Simulation summary

Task: estimate the r2SCAN+rVV10 result for a surface O atom (bonded to Zn, and to Sn of the adsorbate; 0.6 Å above the adsorbate-free surface's top heavy atom) beside the adsorbed product of the step O-SnCl3* + H2O → O-SnCl2(OH)* + HCl (earlier: SnCl4 binds at O-H and loses Cl as HCl) on hydroxylated (0001) surface of wurtzite ZnO with 5.6 bridging OH groups per nm² (coverage 0.92 per nm²) (remark: the slab has an unscreened polarization field; the product may have lower forms).
Answer: bond length O-Zn 1.91 Å and bond length O-Sn (to the adsorbate) 1.90 Å